{"formula": "ZnIn3PTe4", "sg": "P1", "xc": "HSE", "minimum optical phonon frequency ω_min at the Γ point (imaginary modes negative) [1/cm]": 56.18}
{"formula": "BaCaBiAsO6", "sg": "R3", "xc": "r²SCAN", "minimum optical phonon frequency ω_min at the Γ point (imaginary modes negative) [1/cm]": 121.8, "average high-frequency dielectric constant": 5.052, "long-wavelength index of refraction (isotropic average)": 2.248, "Δn (ne − no)": -0.095}
{"formula": "Cu2ZnSnSe4", "sg": "I-42m", "case": "-2% biaxial strain in the (110) plane", "xc": "r²SCAN", "minimum optical phonon frequency ω_min at the Γ point (imaginary modes negative) [1/cm]": 55.98}
{"formula": "Ag1 Cl4 K3", "sg": "Cmmm, orthorhombic", "xc": "r2SCAN+D4", "minimum optical phonon frequency ω_min at the Γ point (imaginary modes negative) [1/cm]": 35.67, "average high-frequency dielectric constant": 2.634, "long-wavelength index of refraction (isotropic average)": 1.623}
{"formula": "AgZn2Ga", "sg": "R3m", "xc": "DFT-LDA", "minimum optical phonon frequency ω_min at the Γ point (imaginary modes negative) [1/cm]": 57.81}
{"formula": "Cl1 F3 Li2 Pd1", "sg": "Amm2, orthorhombic", "xc": "r2SCAN+D3(BJ)-ATM", "minimum optical phonon frequency ω_min at the Γ point (imaginary modes negative) [1/cm]": -102.1}
{"formula": "Ca1 Na1 P1", "sg": "P4/nmm, tetragonal", "xc": "PET-OMAD-S (machine-learned potential)", "minimum optical phonon frequency ω_min at the Γ point (imaginary modes negative) [1/cm]": -53.35}
{"formula": "Cu4 Pt1 Ta1", "sg": "F-43m, cubic", "xc": "SevenNet-l3i5 (machine-learned potential)", "minimum optical phonon frequency ω_min at the Γ point (imaginary modes negative) [1/cm]": 39.89}
{"formula": "Ba4 Pt1", "sg": "P2/m, monoclinic", "xc": "GGA-PBEsol", "minimum optical phonon frequency ω_min at the Γ point (imaginary modes negative) [1/cm]": 24.40}
{"formula": "Cl2 H5 N1", "sg": "Imm2, orthorhombic", "xc": "PBEsol+D3(BJ)", "minimum optical phonon frequency ω_min at the Γ point (imaginary modes negative) [1/cm]": 90.00}
{"formula": "antifluorite Li2Te", "sg": "Fm-3m", "case": "-1.5% biaxial strain in the (001) plane, other dimensions held", "xc": "LC-ωPBE", "minimum optical phonon frequency ω_min at the Γ point (imaginary modes negative) [1/cm]": 281.8}
{"formula": "Mg3 O4 V1", "sg": "P2/c, monoclinic", "case": "-3.6% biaxial strain in the (100) plane, other dimensions held", "xc": "PET-OMat-S (machine-learned potential)", "minimum optical phonon frequency ω_min at the Γ point (imaginary modes negative) [1/cm]": 247.9}
{"formula": "C1 Si1", "sg": "Imm2, orthorhombic", "case": "at 8 GPa", "xc": "GGA-PBEsol", "minimum optical phonon frequency ω_min at the Γ point (imaginary modes negative) [1/cm]": 298.4}
{"formula": "Nb1 Se4 Y1", "sg": "C2/c, monoclinic", "case": "-1% biaxial strain in the (010) plane", "xc": "PET-MAD-S 1.6 (machine-learned potential)", "minimum optical phonon frequency ω_min at the Γ point (imaginary modes negative) [1/cm]": 58.51}
{"formula": "Pb4 S3 Se2 Sn1", "sg": "I4mm, tetragonal", "xc": "GGA-PBEsol", "minimum optical phonon frequency ω_min at the Γ point (imaginary modes negative) [1/cm]": 25.42}
{"formula": "Ag1 Au1 Te1 Y2", "sg": "P-6m2, hexagonal", "xc": "GGA-PBEsol", "minimum optical phonon frequency ω_min at the Γ point (imaginary modes negative) [1/cm]": 43.58}